Calculated properties

| formula | symmetry | system | theory | remark | result |
|---|---|---|---|---|---|
| BaSr3O4 | Pm-3m | at 8 GPa | HSE06+BSE | - | n_BSE(589 nm) 2.023 |
| YAl3N4 | I-42m | - | RPA@r²SCAN | - | E_f -1.43 eV per atom |
| SrPtTeO6 | P312 | - | DFT-r2SCAN | without LO-TO splitting | maximum zone-center phonon frequency (no LO-TO splitting) 676 cm-1 |
| ScCuGe | P-62m | - | r²SCAN+rVV10 | - | atomic volume 16.1 Å3/atom |
| NaLiAg2HfS4 | P-42m | - | GW (G0W0 from r²SCAN) | - | calculated band gap E_g 3.06 eV |
| Hf2SnSSe5 | Cm | +3% [010] uniaxial strain | r²SCANh | - | calculated band gap E_g 0.69 eV |
| RbKNaAs | F-43m | - | DFT-r2SCAN | - | E_f -0.45 eV per atom |
| PbFe2I6 | C2/m | - | TASK | - | largest atomic spin magnetic moment 3.625 μB |
| InAl4AsSb4 | R3m | -1.5% [11-20] uniaxial strain | rSCAN | - | calculated minimum direct energy gap 0.176 eV |
| LaZr3N4 | Pm-3m | - | HSEsol | - | DOS within ~0.2 eV of E_F 0.255 states/eV per atom |
| K2Tl3InBr6 | C2 | - | DFT-PBEsol | - | polycrystalline transverse sound velocity 1.202 km s⁻¹; θ_D^el 122.5 K |
| D022 TiAl3 | I4/mmm | - | BEEF-vdW | - | DOS within ~0.2 eV of E_F 0.449 states/eV per atom; average Fermi velocity 4.537 10⁵ m/s |
| K2ScTlI6 | R3 | - | DFT-r2SCAN | - | calculated minimum direct energy gap 2.640 eV |
| Mg2CdZnSe4 | I-42m | - | r²SCAN+rVV10 | doubtful: it includes the strain energy of another functional's geometry | E_f -1.10 eV per atom |
| Pd3PtS4 | Fmmm | - | TM | - | E_f -0.33 eV per atom |
| DyHBr2 | P63/mmc | - | rVV10 | - | density 6.007 g/cm^3; average distance from each atom to its closest neighbor 2.588 angstrom; a 3.854 angstrom; c lattice constant 13.90 angstrom; average Dy-site bond length (3 nearest neighbors) 2.225 angstrom |
| W2Ta2S7Se | P3m1 | - | TM | - | DOS within ~0.4 eV of E_F 0.336 states/eV per atom |
| HfNi2Si2 | I4/mmm | - | r²SCAN-L | - | DOS within ~0.2 eV of E_F 0.526 states/eV per atom |
| Si3C2Ge | I-4m2 | -3% biaxial strain in the (100) plane | DFT-r2SCAN | - | DOS within ~0.2 eV of E_F 0.140 states/eV per atom; direction-averaged ω_p 3.875 eV; bulk resistivity × MFP, directional mean 25.74 10⁻¹⁶ Ω m²; E_strain 18.71 meV/atom; avg. in-plane stress (+ = tension) -8.861 GPa |
| LiZn2GaS4 | I-42m | under an applied pressure of 15 GPa | DFT-PBEsol | without LO-TO splitting | maximum zone-center phonon frequency (no LO-TO splitting) 580 cm-1 |
| ZrVSb | I4/mmm | - | DFT-HSE06 | - | atomic volume 19.2 Å3/atom |
| H6O2ICl | R3m | - | HSE06+D3 | doubtful: two programs disagree under rVV10 | c lattice constant 20.39 angstrom |
| HfSnS2Se2 | P-3m1 | - | PET-MAD-S 1.6+D3(BJ) (machine-learned potential) | without LO-TO splitting | maximum zone-center phonon frequency (no LO-TO splitting) 359 cm-1 |
| Ge3Si7 | Imm2 | -0.5% [010] uniaxial strain | r²SCAN+rVV10 | - | E_strain 0.271 meV/atom; σ (uniaxial, tension positive) -0.838 GPa |
| NaLi3Br4 | Pm-3m | - | PET-OMAD-S (machine-learned potential) | - | isotropic shear modulus μ (Hill approximation) 16.93 GPa; Young's modulus (Voigt–Reuss–Hill average) 42.24 GPa; max. Γ phonon freq. (computed cell) 220.5 cm-1; mixing energy relative to NaBr and LiBr in the Fm-3m structure 26.53 meV/atom; ν_VRH 0.247; speed of sound (longitudinal, polycrystalline) 3.801 km s⁻¹ |
| Al4Se3SH4 | P1 | - | HSE06+D3(BJ) | - | calculated band gap E_g 2.61 eV |
| SrInN | P4/nmm | - | DFT-HSE06 | - | compression modulus 64 GPa |
| LaScCu2 | P4/mmm | - | PET-OMat-S (machine-learned potential) | without LO-TO splitting | maximum zone-center phonon frequency (no LO-TO splitting) 187 cm-1 |
| CaRhCoP2 | I-4m2 | - | r²SCAN+rVV10 | - | E_f -0.95 eV per atom |
| Sc2TiCu3 | Cmmm | - | DFT-r2SCAN | - | DOS within ~0.2 eV of E_F 0.853 states/eV per atom; spin polarization near E_F 27.72 %; largest atomic spin magnetic moment 0.826 μB |
| Ca4IrRhAg2N2 | I4/mmm | - | DFT-r2SCAN | - | atomic volume 19.2 Å3/atom |
| MgTaRh2 | P4/mmm | - | TM | - | DOS within ~0.2 eV of E_F 0.782 states/eV per atom; average Fermi velocity 3.804 10⁵ m/s |